r²SCAN+D3(BJ)-ATM predicts that Sc2Zn3Si [Fmmm] has a density of states within about 0.4 eV of the Fermi energy of 0.515 states/eV per atom.

r²SCAN+rVV10 gives a Mn substitutional on Pd (Mn(Pd)) in B20 PdAl (substituted fraction x = 1/32) a density of states within about 0.4 eV of the Fermi energy of 0.216 states/eV per atom, a spin polarisation in the vicinity of the Fermi level of -8.81 %, a cell spin magnetic moment of 4.232 μB and a max. atomic spin moment ms of 3.908 μB.